formula, case, functional, remark, segregation energy from a substitutional site in bulk RhAl (negative if bound) [eV]
Al-substituting Rh at the [001] symmetric tilt Σ5 (310) grain boundary in CsCl-type RhAl, "substituting on the most open Al site, one antisite atom per 0.84 nm²", r2SCAN, not checked against measurements, -0.91